Computed values

Formula, Symmetry, System, Functional, Remark, Result, measured
trigonal Mg3RhAg2, "P-3m1, no. 164", "(10-10)-oriented surface, 11.8 Å film", r2SCAN, -, specific surface energy 1.3 J m⁻², -
cubic Sc3ZrO, "Pm-3m, no. 221", "neutral scandium vacancy (VSc), 40-atom cell, from the pure elements", PBEsol, -, E_form 2.7 eV, -
α-Mg2C3, -, -, LDA, -, incompressibility 96 GPa, "Mg2C3 (β, monoclinic, C2/m): bulk modulus 103 GPa"
orthorhombic MnAu5Cu2, "Pbam, no. 55", -, r2SCAN, -, cell parameter a 5.620 angstrom; lattice constant b 11.26 angstrom; c 4.003 angstrom, -
orthorhombic TiWCoPt, "Pmmm, no. 47", "neutral cobalt vacancy (VCo), 32-atom cell", r2SCAN, -, DOS near EF (about ±0.4 eV) 0.848 states/eV per atom, -
orthorhombic NiMn2O4, "Imma, no. 74", "neutral nickel vacancy (VNi), 28-atom cell", HSE06, -, theoretical maximum bandgap in the neighbourhood of the Fermi energy 1.082 eV; theoretical ε(lowest unoccupied) − ε(highest occupied) 1.082 eV; total magnetic moment per cell 0.000 Bohr magnetons; maximum spin magnetic moment on a single atom 4.413 Bohr magnetons, -
monoclinic MgZrTiO5, "C2/m, no. 12", -, rMS-RPBEl, -, theoretical minimum vertical band gap 3.321 eV, -
monoclinic Ge6TeSe5, "Cm, no. 8", "(010)-oriented surface, 17.8 Å film", PBEsol, -, theoretical electronic band gap 0.5 eV, -
Mg2Ga2Al3, C2/m, "(010) surface, 10.1 Å film", r2SCAN, -, vacuum work function 4.3 eV, -
tetragonal BaAu3Si, "I4mm, no. 107", "(100)-oriented surface, 7.0 Å film", HSE06, -, DOS near EF (about ±0.2 eV) 0.322 states/eV per atom, -
BaAu2, I41/amd, "(110) surface, 9.4 Å film", r2SCAN, -, theoretical electronic band gap 0.0 eV, -
Al4Te5S, Cm, -, PBEsol, -, theoretical electronic band gap 1.3 eV, -
tetragonal LaCuAuGe2, "I-4m2, no. 119", -, HSE06, -, DOS near EF (about ±0.2 eV) 0.216 states/eV per atom, -
La3PdPtGe2, C2/c, -, r2SCAN+D3(BJ)+SOC, -, theoretical electronic band gap 0.0 eV, -
Al3GaP3Sb, Amm2, -, SevenNet-0 (machine-learned potential), -, G_Hill 31.09 GPa; VRH Young's modulus 82.28 GPa; highest phonon frequency at q = 0 for the cell used in the calculation 389.3 cm-1; Hill-averaged Poisson ratio 0.323; empirically predicted hardness HV 4.695 GPa; longitudinal acoustic velocity (polycrystalline average) 5.945 km s⁻¹, -
CrTaC2, R-3m, "Mn substituting for Cr, 14.3% Mn", PBEsol+DMFT, -, maximum long-time d-shell magnetic moment in the paramagnetic phase 1.635 Bohr magnetons; maximum instantaneous local moment of a d shell 2.358 Bohr magnetons, -
orthorhombic Au5Ag2Al, "Pbam, no. 55", "(100)-oriented surface, 5.6 Å film", HSE06, -, DOS near EF (about ±0.2 eV) 0.266 states/eV per atom, -
triclinic ordered Mg0.2Cd0.8S0.6Se0.4, "P1, no. 1", "neutral selenium vacancy (VSe) (next to 3 Cd and 1 Mg), 30-atom cell", PBEsol, -, theoretical maximum bandgap in the neighbourhood of the Fermi energy 1.700 eV; theoretical ε(lowest unoccupied) − ε(highest occupied) 1.700 eV, -
tetragonal EuC2, "I4/mmm, no. 139", -, PBEsol, -, DOS near EF (about ±0.4 eV) 2.279 states/eV per atom; spin polarization P close to the Fermi level 94.31 %; maximum spin magnetic moment on a single atom 6.486 Bohr magnetons, -
hexagonal Ca6NiSb2, "P-62m, no. 189", -, PBEsol, -, atomic volume 29 Å³/atom, -
Sb2S2Se, C2/m, "neutral Se vacancy, 30-atom cell, from the pure elements", rev-vdW-DF2, doubtful: it includes the strain energy of another functional's geometry, E_form 1.6 eV, -
rhombohedral SrCaNF, "R3m, no. 160", -, r2SCAN, -, theoretical minimum vertical band gap 2.255 eV, -
orthorhombic Ba2TiRuO6, "Cmmm, no. 65", "substitutional lanthanum on the barium site (LaBa), 1 in 6", r2SCAN+D3(BJ), -, DOS near EF (about ±0.4 eV) 0.193 states/eV per atom; spin polarization P close to the Fermi level -83.21 %; total magnetic moment per cell 5 Bohr magnetons; maximum spin magnetic moment on a single atom 1.087 Bohr magnetons, -
orthorhombic Ra2PdO3, "Immm, no. 71", "(001)-oriented surface, 6.7 Å film", HSE06, -, theoretical electronic band gap 1.6 eV, -